Calculated properties

compound; symmetry; case; method; remark; result; experiment
orthorhombic ordered Cs0.5K0.5AcCl4; Imma; -; PET-MAD-S 1.6 (machine-learned potential); -; "arithmetic mean of the Voigt and Reuss shear moduli 9.05 GPa; Young's modulus E in the Hill approximation 24.32 GPa; Γ-point frequency of the computational cell's topmost phonon branch 227.3 1/cm; excess enthalpy over a mechanical mixture of Fd-3m KAcCl4 and Fd-3m CsAcCl4 -0.299 meV per atom; Poisson's ratio from the Hill-averaged bulk and shear moduli 0.344; polycrystalline P-wave velocity 3.144 km s⁻¹"; -
tetragonal ordered In0.25Ga0.25Al0.5N; I-42m; Al-site Sn (SnAl), 1 in every 8 substituted; DFT (PBEsol); -; substitutional energy 4.13 eV; -
orthorhombic Al6Co5Pt; Cmmm; -; HISS; -; magnetization M 0.43 μ_B/atom; -
kesterite SnZnCu2Se4; -; Cu-site Ca (CaCu) (site 1 of 2), 1 in every 10 substituted; HSE06 hybrid DFT; -; "calculated width of the largest electronic gap close to EF 0.616 eV; calculated energy separation between the highest filled and lowest empty states 0.000 eV"; undoped SnZnCu2Se4 (I-4): band gap 1.0 eV (direct)
tetragonal SnPb7S8; I4/mmm; -; r2SCAN meta-GGA; -; "cell length a 8.417 Å; lattice parameter c 11.94 Å"; -
RbBr2Cl; P-1; Se substituting for Br (4-fold site), 1 in 12; LC-ωPBE; doubtful; calculated width of the largest electronic gap close to EF 7.335 eV; -
hexagonal WV2B6 (10-10); P6/mmm; slab thickness = 13.6 Å; r2SCAN meta-GGA; -; calculated band gap Eg 0.00 eV; -
trigonal BiInAu (11-20); P3m1; slab thickness = 9.4 Å; MACE-MPA-0 (machine-learned potential); -; E_surf 0.41 J m⁻²; -
trigonal LiRbGeF6; P312; -; r²SCAN+D3(BJ); -; effective mass of electrons 0.66 m_e; -
orthorhombic AgPtY (010); Cmcm; slab thickness = 19.0 Å; r2SCAN meta-GGA; -; calculated band gap Eg 0.00 eV; -
CsRbCaCl4; I4mm; (100) surface, 13.3 Å film; GAM; -; VBM depth below vacuum 6.06 eV; -
monoclinic Sc2LuRb3Po6; C2/m; -; LC-ωPBE; -; "arithmetic mean of the Voigt and Reuss shear moduli 18.72 GPa; Young's modulus E in the Hill approximation 46.71 GPa; Γ-point frequency of the computational cell's topmost phonon branch 227.4 1/cm; excess enthalpy over a mechanical mixture of R-3m RbScPo2 and R-3m RbLuPo2 2.381 meV per atom; Poisson's ratio from the Hill-averaged bulk and shear moduli 0.248; polycrystalline P-wave velocity 2.881 km s⁻¹"; -
monoclinic SnVS4 (001); P21/c; slab thickness = 6.2 Å; HSE12; doubtful: this k-mesh is coarse for a metal; VBM depth below vacuum 6.29 eV; -
orthorhombic CuCeCsS3; Cmcm; Ce-site La (LaCe), 1 in every 6 substituted; HSE06 hybrid DFT; -; "calculated width of the largest electronic gap close to EF 1.794 eV; calculated energy separation between the highest filled and lowest empty states 0.000 eV"; -
monoclinic ordered InSe0.5S0.5; P2/m; -; PET-OMAD-S (machine-learned potential); -; wavenumber of the lowest-lying optical phonon at the Brillouin zone centre (negative if imaginary) 34.77 1/cm; -
orthorhombic ordered In0.75Al0.25N; Pmm2; neutral Al-site vacancy (VAl), 32-atom host supercell; WC; -; "net spin magnetisation per cell 3 μB; maximum spin magnetic moment on a single atom 0.637 μB"; -
orthorhombic Bi2MgBa2; Cmc21; -; r2SCAN meta-GGA; -; directional harmonic mean hole mass ⟨1/mh*⟩⁻¹ 0.259 m_e; -
tetragonal ordered CaGe0.5Si0.5N2; I-4; Si-site Bi (BiSi), 1 in every 4 substituted; r2SCAN meta-GGA; -; "net spin magnetisation per cell 1 μB; maximum spin magnetic moment on a single atom 0.164 μB"; -
Ca4Ag16BiSb3; P-43m; -; r²SCAN+SOC; -; density of states within about 0.4 eV of the Fermi energy 0.340 states/eV per atom; -
monoclinic CuPdBr6; C2/m; 2D slab, 1L nanosheet; r²SCAN+D3(BJ); -; magnetization M 0.12 μ_B/atom; -
Ga7AlP4As4; R3m; neutral As vacancy (site 3 of 4), 48-atom cell; BLYP; doubtful; "net spin magnetisation per cell 0.360 μB; maximum spin magnetic moment on a single atom 0.041 μB"; -
monoclinic OsCs2O2F4; C2/m; neutral O-site vacancy (VO), 36-atom host supercell; r2SCAN meta-GGA; doubtful: differences from other cells or methods may come from unequal k-meshes, smearings or other settings; maximum spin magnetic moment on a single atom 0.831 μB; -
Mg2NbPd3; P4/mmm; (101) surface, 11.3 Å film; r2SCAN meta-GGA; -; E_surf 1.73 J m⁻²; -
rhombohedral Al3CuTi2; R-3m; neutral Ti on the Cu site (TiCu), 48-atom host supercell; DFT (PBEsol); -; density of states within about 0.4 eV of the Fermi energy 0.880 states/eV per atom; -
Ni3Pt4W2; -; slab model of the (100) surface, thickness: approx. 8 Å, indexing: ordered cell, substitution: Co for outermost Ni; r2SCAN meta-GGA; -; calculated band gap Eg 0.00 eV; -
hexagonal HfB2; -; Hf-site Ir (IrHf), 1 in every 8 substituted; SCAN; -; density of states within about 0.4 eV of the Fermi energy 0.190 states/eV per atom; -
tetragonal ordered GaP0.25As0.5Sb0.25; I-4; -; HSE06 hybrid DFT; -; effective mass of electrons 0.08 m_e; -
trigonal TiMn2Li2Se6; P-31m; -; DFT (PBEsol); -; enthalpy of formation -0.84 eV per atom; -
trigonal ordered Cd0.5Zn0.5S0.75Te0.25; P3m1; Te-site Se (SeTe) (next to 1 Cd and 3 Zn), 1 in every 6 substituted; r²SCAN+D4; -; substitutional energy -0.75 eV; -
triclinic Mo13Ti13Si2C24; P1; middle pair; r²SCAN+SOC; -; density of states within about 0.4 eV of the Fermi energy 0.125 states/eV per atom; -
VWPd4; P4/mmm; -; DFT (PBEsol); -; "C33 321.7 GPa; C44 116.0 GPa; Poisson's ratio from the Hill-averaged bulk and shear moduli 0.318; polycrystalline P-wave velocity 5.245 km s⁻¹; vt (polycrystal) 2.707 km s⁻¹; Debye temperature (elastic) 371.4 K"; -
rhombohedral MgS2 (11-20); R-3m; slab thickness = 7.9 Å; HSE06@PBE; -; calculated band gap Eg 2.23 eV; -